Relaxed structures from a DFT study of these cases:
- interstitial C in MoP (P-6m2)
- a neutral Mo vacancy in MoP (P-6m2)
- C trapped at a vacancy of Mo in MoP (P-6m2)
- a neutral P vacancy in MoP (P-6m2)
- C trapped at a vacancy of P in MoP (P-6m2)
- C migration by the interstitial mechanism in MoP (P-6m2)

They can include metastable forms, forms that only their symmetry keeps from distorting, and reference structures, such as a clean host or a free molecule. Many lattices were held, and may come from another functional. Learned potentials proposed many of the starting structures, and made any amorphous part.

A supercell (1 C, 64 Mo and 64 P atoms), relaxed in r2SCAN:
129
Lattice="0 0 12.725 12.9422 0 0 -6.4711 11.2082 0" pbc="T T T"
Mo 0 0.005 -0.001
Mo 3.253 0.01 0.007
Mo 6.469 0.001 0.002
Mo 9.687 0.01 0.008
Mo 1.624 2.812 0.008
Mo 4.854 2.801 0.002
Mo 8.086 2.802 0.002
Mo 11.317 2.813 0.009
Mo 0.001 5.602 0
Mo 3.229 5.591 0.008
Mo 6.47 5.582 0.008
Mo 9.713 5.589 0.009
Mo -1.603 8.406 0.009
Mo 1.603 8.406 0.009
Mo 4.847 8.402 -0.001
P -0.003 1.872 1.6
P 3.236 1.872 1.599
P 6.468 1.869 1.597
P 9.7 1.873 1.597
P -1.614 4.672 1.597
P 1.611 4.673 1.597
P 4.849 4.665 1.598
P 8.088 4.666 1.599
P -3.234 7.47 1.598
P -0.001 7.466 1.596
P 3.229 7.471 1.6
P 6.469 7.471 1.591
P -4.854 10.275 1.591
P -1.615 10.275 1.599
P 1.609 10.276 1.597
P 4.848 10.276 1.592
Mo 3.235 -0.001 3.181
Mo 6.471 0.002 3.181
Mo 9.704 0.001 3.181
Mo 1.62 2.804 3.181
Mo 4.853 2.801 3.181
Mo 8.086 2.799 3.181
Mo 11.321 2.804 3.181
Mo -3.233 5.599 3.181
Mo 0 5.603 3.181
Mo 3.234 5.599 3.181
Mo 6.47 5.603 3.181
Mo -4.852 8.404 3.181
Mo -1.613 8.404 3.181
Mo 1.614 8.406 3.181
Mo 4.853 8.405 3.181
Mo -6.471 11.207 3.181
P -0.003 1.872 4.762
P 3.236 1.872 4.763
P 6.468 1.869 4.765
P 9.7 1.873 4.765
P -1.614 4.673 4.765
P 1.611 4.673 4.765
P 4.849 4.666 4.763
P 8.088 4.666 4.763
P -3.234 7.47 4.763
P -0.001 7.466 4.765
P 3.229 7.471 4.762
P 6.469 7.471 4.77
P -4.854 10.275 4.77
P -1.615 10.275 4.763
P 1.609 10.276 4.765
P 4.848 10.276 4.77
Mo 0 0.005 6.363
Mo 3.253 0.01 6.354
Mo 6.469 0.001 6.36
Mo 9.687 0.01 6.354
Mo -1.626 2.813 6.353
Mo 1.624 2.812 6.353
Mo 4.854 2.801 6.36
Mo 8.086 2.802 6.36
Mo 0.001 5.602 6.362
Mo 3.229 5.592 6.354
Mo 6.47 5.582 6.354
Mo 9.713 5.589 6.353
Mo -4.847 8.401 6.363
Mo -1.603 8.406 6.353
Mo 1.603 8.405 6.353
Mo 4.847 8.402 6.363
P -0.002 1.917 7.902
P 3.235 1.87 7.948
P 9.702 1.872 7.948
P 4.85 4.668 7.948
P 8.089 4.668 7.948
P -3.19 7.445 7.898
P 3.191 7.448 7.901
P 6.47 7.434 7.912
P -4.822 10.292 7.912
P -1.617 10.273 7.948
P 1.611 10.274 7.948
P 4.815 10.295 7.909
P 6.469 1.868 7.957
P -1.621 4.668 7.958
P 1.62 4.668 7.958
P -0.001 7.475 7.958
Mo -0.005 0.136 9.543
Mo 1.611 2.784 9.543
Mo 4.852 2.802 9.543
Mo 8.088 2.804 9.543
Mo 11.328 2.788 9.543
Mo 0.001 5.602 9.543
Mo 3.247 5.617 9.543
Mo 6.472 5.621 9.543
Mo 9.698 5.613 9.543
Mo -4.723 8.329 9.543
Mo 4.732 8.34 9.543
Mo -1.631 8.408 9.543
Mo 1.631 8.408 9.543
C 6.484 9.331 9.543
Mo -3.25 11.198 9.543
Mo -0.003 11.206 9.543
Mo 3.247 11.201 9.543
P 3.235 1.87 11.138
P 6.469 1.868 11.129
P 9.702 1.872 11.139
P -1.621 4.668 11.128
P 1.62 4.667 11.128
P 4.85 4.668 11.138
P 8.089 4.668 11.139
P -0.001 7.475 11.129
P -1.617 10.273 11.139
P 1.611 10.274 11.139
P -0.002 1.917 11.185
P -3.19 7.445 11.189
P 3.191 7.448 11.185
P 6.47 7.434 11.175
P -4.822 10.292 11.175
P 4.814 10.296 11.177
Mo -4.847 8.401 12.724

A supercell (1 C, 64 Mo and 64 P atoms), relaxed in r2SCAN:
129
Lattice="0 0 12.725 12.9422 0 0 -6.4711 11.2082 0" pbc="T T T"
Mo 0.001 0.011 0.007
Mo 3.231 0 0.004
Mo 6.471 0 0.002
Mo 9.712 0.002 0.004
Mo 1.62 2.801 -0.001
Mo 4.851 2.805 0.004
Mo 8.092 2.806 0.004
Mo -3.225 5.598 0.007
Mo 3.227 5.598 0.007
Mo -1.62 8.402 0.004
Mo 1.619 8.401 0.004
Mo 6.473 5.566 0.082
Mo -4.82 8.423 0.082
Mo 4.819 8.426 0.083
P -0.001 1.872 1.592
P 3.232 1.87 1.591
P 6.47 1.871 1.592
P 9.709 1.871 1.59
P -1.615 4.668 1.589
P 1.614 4.669 1.592
P 4.838 4.658 1.615
P 8.104 4.658 1.616
P -3.218 7.465 1.616
P -0.001 7.469 1.59
P 3.215 7.465 1.616
P -4.851 10.294 1.615
P -1.621 10.274 1.592
P 1.618 10.274 1.591
P 4.849 10.296 1.616
P 6.47 7.472 1.693
Mo 0.002 0.008 3.189
Mo 3.24 0.008 3.184
Mo 6.473 -0.001 3.178
Mo 9.703 0.008 3.184
Mo -1.615 2.804 3.179
Mo 1.619 2.802 3.179
Mo 4.848 2.794 3.184
Mo 8.096 2.794 3.184
Mo -3.225 5.598 3.189
Mo 0 5.601 3.179
Mo 3.23 5.599 3.189
Mo 6.472 5.591 3.21
Mo -4.842 8.412 3.21
Mo -1.608 8.404 3.184
Mo 1.609 8.406 3.184
Mo 4.843 8.412 3.21
P -0.001 1.88 4.769
P 3.228 1.872 4.767
P 6.47 1.864 4.764
P 9.712 1.872 4.768
P -1.609 4.665 4.771
P 1.607 4.665 4.769
P 4.847 4.664 4.774
P 8.093 4.664 4.775
P -3.228 7.472 4.775
P -0.001 7.465 4.768
P 3.225 7.473 4.774
P 6.469 7.473 4.796
P -4.851 10.283 4.774
P -1.615 10.278 4.764
P 1.612 10.278 4.765
P 4.847 10.283 4.774
Mo 0.002 0.018 6.351
Mo 3.247 0.014 6.354
Mo 6.472 -0.001 6.36
Mo 9.696 0.014 6.354
Mo -1.614 2.803 6.363
Mo 1.619 2.802 6.362
Mo 4.847 2.786 6.354
Mo 8.096 2.785 6.354
Mo -3.218 5.594 6.351
Mo 0.001 5.601 6.363
Mo 3.221 5.594 6.35
Mo 6.471 5.587 6.358
Mo -4.839 8.415 6.358
Mo -1.599 8.408 6.354
Mo 1.6 8.409 6.354
Mo 4.84 8.414 6.358
P 6.47 1.866 7.949
P 4.812 4.641 7.912
P 8.13 4.641 7.911
P -3.19 7.451 7.912
P 3.187 7.45 7.912
P 6.469 7.473 7.933
P -4.849 10.325 7.912
P -1.617 10.276 7.949
P 4.848 10.328 7.912
P 0 1.876 7.955
P 3.237 1.867 7.954
P 9.704 1.868 7.955
P -1.61 4.666 7.957
P 1.611 4.666 7.955
P -0.002 7.475 7.955
P 1.614 10.276 7.951
Mo 0.002 0.008 9.533
Mo 3.235 0 9.544
Mo 6.471 0 9.547
Mo 9.71 0.002 9.544
Mo 1.624 2.799 9.545
Mo 4.853 2.803 9.544
Mo 8.089 2.803 9.543
Mo 11.322 2.798 9.546
Mo 6.473 5.416 9.457
Mo -3.227 5.599 9.533
Mo 0.002 5.608 9.546
Mo 3.23 5.599 9.533
Mo -1.619 8.405 9.544
Mo 1.618 8.403 9.544
Mo -4.69 8.499 9.457
Mo 4.688 8.502 9.456
P 6.468 7.474 10.433
P 0.001 1.866 11.132
P 3.237 1.867 11.136
P 6.471 1.871 11.143
P 9.704 1.87 11.135
P -1.621 4.672 11.131
P 1.62 4.671 11.132
P 4.853 4.668 11.143
P 8.089 4.669 11.142
P -3.235 7.473 11.142
P -0.003 7.474 11.135
P 3.232 7.473 11.143
P -4.852 10.276 11.143
P -1.62 10.273 11.143
P 1.62 10.273 11.143
P 4.851 10.277 11.142
C 6.467 7.474 12.087
Mo -1.617 2.8 12.723
Mo 0.002 5.604 12.723

A supercell (1 C, 63 Mo and 64 P atoms), relaxed in r2SCAN:
128
Lattice="0 0 12.725 12.9422 0 0 -6.4711 11.2082 0" pbc="T T T"
Mo 4.849 2.798 0.002
Mo 8.092 2.799 0.001
Mo -3.23 5.607 0.004
Mo 0.001 5.607 0.003
Mo 3.229 5.607 0.004
Mo 6.472 5.608 0.002
Mo -1.612 8.402 0.003
Mo 1.614 8.402 0.003
Mo -0.001 11.2 0.004
C 0 0 1.227
P -0.001 1.766 1.444
P -4.942 10.324 1.442
P 4.94 10.325 1.445
P 3.225 1.862 1.571
P 6.47 1.868 1.598
P 9.715 1.862 1.569
P -1.613 4.66 1.602
P 1.612 4.66 1.604
P 4.852 4.67 1.598
P 8.088 4.67 1.598
P -3.242 7.481 1.603
P -0.001 7.472 1.606
P 3.24 7.481 1.604
P 6.47 7.483 1.571
P -1.63 10.274 1.603
P 1.628 10.274 1.602
Mo 6.472 -0.001 3.181
Mo 9.747 -0.001 3.172
Mo -1.598 2.766 3.172
Mo 1.597 2.765 3.172
Mo 4.845 2.796 3.179
Mo 8.097 2.796 3.179
Mo -3.235 5.602 3.181
Mo 0 5.589 3.185
Mo 3.237 5.602 3.181
Mo 6.471 5.613 3.179
Mo -4.873 8.441 3.172
Mo -1.629 8.412 3.185
Mo 1.63 8.412 3.185
Mo 4.874 8.441 3.173
Mo -3.276 11.206 3.172
Mo -6.469 11.206 3.376
P -0.002 1.87 4.823
P 3.225 1.863 4.766
P 6.47 1.87 4.765
P 9.714 1.863 4.766
P -1.622 4.652 4.767
P 1.619 4.652 4.767
P 4.854 4.669 4.765
P 8.086 4.669 4.765
P -3.253 7.477 4.766
P -0.001 7.472 4.774
P 3.251 7.478 4.767
P 6.47 7.482 4.766
P -4.852 10.273 4.825
P -1.632 10.285 4.766
P 1.63 10.286 4.767
P 4.85 10.274 4.823
Mo 3.239 0.004 6.373
Mo 6.472 0.002 6.358
Mo 9.705 0.005 6.373
Mo 1.623 2.8 6.372
Mo 4.851 2.799 6.358
Mo 8.093 2.799 6.359
Mo 11.319 2.8 6.373
Mo 0.001 5.595 6.359
Mo 3.239 5.601 6.357
Mo 6.472 5.607 6.358
Mo 9.704 5.601 6.358
Mo -1.625 8.409 6.359
Mo 1.625 8.409 6.359
Mo 4.857 8.401 6.372
Mo 8.087 8.4 6.373
Mo 0 -0.001 6.465
P 6.469 1.869 7.949
P 4.852 4.67 7.948
P 8.086 4.67 7.949
P -0.001 7.472 7.931
P -0.002 1.887 7.988
P 3.235 1.869 7.964
P 9.703 1.869 7.966
P -1.621 4.673 7.952
P 1.62 4.672 7.951
P -3.236 7.468 7.953
P 3.234 7.468 7.951
P 6.47 7.471 7.964
P -4.839 10.265 7.987
P -1.615 10.275 7.953
P 1.613 10.274 7.952
P 4.836 10.265 7.988
Mo -1.613 2.814 9.55
Mo 1.614 2.813 9.549
Mo 4.852 2.802 9.543
Mo 8.09 2.801 9.543
Mo -3.234 5.604 9.543
Mo 0.002 5.609 9.538
Mo 3.234 5.604 9.543
Mo 6.47 5.604 9.543
Mo -4.841 8.404 9.55
Mo -1.612 8.402 9.538
Mo 1.614 8.401 9.538
Mo 4.841 8.402 9.549
Mo -3.228 11.198 9.55
Mo 0 11.205 9.543
Mo 3.227 11.197 9.55
Mo -6.47 11.207 9.607
P 3.23 1.866 11.136
P 6.469 1.866 11.137
P 9.709 1.866 11.136
P -1.61 4.692 11.129
P 1.61 4.69 11.129
P 4.851 4.671 11.139
P 8.089 4.671 11.137
P -3.214 7.469 11.128
P 0 7.471 11.134
P 3.213 7.468 11.129
P 6.469 7.477 11.136
P -1.605 10.255 11.128
P 1.602 10.255 11.129
P -0.001 1.833 11.152
P -4.884 10.291 11.153
P 4.882 10.291 11.151
Mo 3.279 0.011 12.704
Mo 9.664 0.011 12.703
Mo 1.649 2.833 12.704
Mo 11.292 2.832 12.703
Mo 4.842 8.362 12.704
Mo 8.1 8.362 12.703

A supercell (1 C, 64 Mo and 63 P atoms), relaxed in r2SCAN:
128
Lattice="0 0 12.725 12.9422 0 0 -6.4711 11.2082 0" pbc="T T T"
Mo 9.708 -0.001 0.006
Mo 0.001 0.093 0.048
Mo -1.534 2.753 0.049
Mo 1.537 2.753 0.048
Mo 4.853 2.799 0.004
Mo 8.092 2.801 0.004
Mo -3.234 5.601 0.004
Mo 0.001 5.602 0.006
Mo 3.235 5.601 0.004
Mo 6.473 5.603 0.001
Mo -4.851 8.407 0.004
Mo 1.616 8.406 -0.001
Mo 4.855 8.407 0.004
Mo -3.234 11.207 0.005
C -0.003 1.87 1.59
P 3.212 1.865 1.591
P 6.471 1.861 1.59
P 9.728 1.866 1.591
P -1.606 4.651 1.591
P 1.603 4.651 1.591
P 4.851 4.669 1.59
P 8.089 4.669 1.591
P -3.23 7.475 1.591
P -0.001 7.474 1.591
P 3.23 7.475 1.59
P 6.471 7.474 1.591
P -4.863 10.295 1.591
P -1.617 10.273 1.591
P 1.615 10.273 1.59
P 4.862 10.296 1.591
Mo 0.001 0.093 3.134
Mo -1.534 2.753 3.132
Mo 1.537 2.753 3.133
Mo 9.708 -0.001 3.176
Mo 4.853 2.799 3.177
Mo 8.091 2.801 3.177
Mo -3.234 5.601 3.177
Mo 0.001 5.602 3.176
Mo 3.235 5.602 3.177
Mo 6.473 5.603 3.18
Mo -4.852 8.407 3.177
Mo -1.614 8.407 3.183
Mo 1.616 8.406 3.182
Mo 4.855 8.407 3.177
Mo -3.234 11.207 3.176
Mo 0 11.204 3.183
P 3.214 1.877 4.744
P 9.727 1.876 4.744
P -1.615 4.647 4.744
P 1.614 4.647 4.744
P -4.872 10.288 4.744
P 4.871 10.288 4.744
P 0 1.868 4.778
P 6.471 1.868 4.772
P 4.851 4.669 4.765
P 8.09 4.669 4.766
P -3.236 7.472 4.772
P -0.001 7.469 4.776
P 3.235 7.472 4.772
P 6.47 7.474 4.765
P -1.621 10.276 4.778
P 1.62 10.275 4.776
Mo 0.001 -0.001 6.359
Mo 3.227 0.004 6.357
Mo 6.473 0.002 6.364
Mo 9.716 0.004 6.356
Mo -1.616 2.8 6.359
Mo 1.619 2.8 6.359
Mo 4.847 2.801 6.358
Mo 8.098 2.8 6.358
Mo -3.23 5.596 6.358
Mo 0.001 5.593 6.356
Mo 3.233 5.596 6.358
Mo 6.472 5.603 6.361
Mo -4.857 8.411 6.358
Mo -1.619 8.403 6.364
Mo 1.621 8.404 6.364
Mo 4.859 8.411 6.358
P -0.001 1.868 7.953
P 3.235 1.866 7.953
P 6.47 1.876 7.953
P 9.706 1.866 7.953
P -1.617 4.67 7.953
P 1.616 4.671 7.953
P 4.851 4.669 7.953
P 8.09 4.669 7.953
P -3.243 7.468 7.953
P 0 7.464 7.953
P 3.241 7.468 7.953
P 6.47 7.474 7.953
P -4.853 10.275 7.953
P -1.625 10.278 7.953
P 1.624 10.277 7.953
P 4.851 10.275 7.953
Mo 0.002 -0.001 9.547
Mo 3.227 0.004 9.55
Mo 6.473 0.002 9.542
Mo 9.716 0.004 9.55
Mo -1.616 2.801 9.547
Mo 1.619 2.8 9.547
Mo 4.847 2.801 9.548
Mo 8.098 2.8 9.548
Mo -3.23 5.596 9.548
Mo 3.233 5.596 9.548
Mo 6.472 5.603 9.546
Mo -4.857 8.411 9.548
Mo -1.619 8.403 9.542
Mo 1.621 8.403 9.543
Mo 4.859 8.411 9.548
Mo 0.001 5.593 9.55
P -0.001 1.867 11.128
P 6.471 1.868 11.134
P 4.851 4.669 11.141
P 8.09 4.669 11.14
P -3.236 7.471 11.134
P -0.001 7.469 11.13
P 3.235 7.472 11.135
P 6.471 7.474 11.141
P -1.621 10.275 11.128
P 1.62 10.275 11.13
P 3.214 1.877 11.162
P 9.727 1.876 11.162
P -1.615 4.647 11.162
P 1.614 4.647 11.162
P -4.872 10.287 11.162
P 4.871 10.288 11.162
Mo -1.614 8.407 12.724
Mo 0 11.204 12.723
